First-principles data

Compound	Symmetry	Functional	Remark	Bulk over shear modulus	Longitudinal sound speed [km/s]	Transverse sound speed [km/s]	Mean sound speed [km/s]	Debye temperature [K]	Minimum lattice thermal conductivity [W/(m K)]
C4H17B11	P21/m	r2SCAN+rVV10	-	1.99	3.90	2.14	2.38	348	1.1
CeCr(PO4)2	P-3	r2SCAN+U	-	1.18	5.78	3.64	4.01	524	1.4
Ag2GaSe3	Cc, No. 9	r2SCAN+rVV10	metallic, and in good metals electrons carry most of the heat	6.49	3.51	1.25	1.42	145	0.39
BaZn2(AsO4)2	P2_1/c, No. 14	r²SCAN	-	2.92	4.28	2.08	2.33	276	0.74
Ca2Zn15In2	R-3m, No. 166	r²SCAN	metallic, and in good metals electrons carry most of the heat	1.60	4.53	2.65	2.93	341	0.83
C9H18N4O6	P1	r2SCAN+rVV10	-	2.34	4.73	2.47	2.76	406	1.3
Mg4Rh2Ag	R-3m, No. 166	r²SCAN	metallic, and in good metals electrons carry most of the heat	2.42	4.77	2.46	2.76	317	0.80
Y3Zn3Al2	Cmcm, No. 63	r²SCAN	metallic, and in good metals electrons carry most of the heat	1.76	5.05	2.87	3.19	343	0.78
cubic Na3PSe4	I-43m	r²SCAN	-	3.64	3.00	1.35	1.52	156	0.38
LaMgAgGa	F-43m, No. 216	r²SCAN	metallic, and in good metals electrons carry most of the heat	2.62	3.87	1.95	2.18	228	0.53
Ni(UO2)2(AsO4)2·12H2O	P-1, No. 2	r2SCAN+U+rVV10	-	1.98	3.72	2.05	2.28	313	0.93
Zr2CuSi	P2_1/m, No. 11	r²SCAN	metallic, and in good metals electrons carry most of the heat	1.93	6.07	3.36	3.74	426	1.0
Pb3O(BO3)F	Pbcm, No. 57	r2SCAN+rVV10	-	2.79	2.83	1.40	1.57	184	0.49
In2Cr3O8	C2/m	r2SCAN+U	-	2.79	6.82	3.36	3.77	502	1.5
Y2SiAs	Cmcm, No. 63	r²SCAN	metallic, and in good metals electrons carry most of the heat	1.49	5.64	3.35	3.71	386	0.84
Li3CeBi2	P-3m1, No. 164	r²SCAN	-	1.35	3.42	2.09	2.30	237	0.50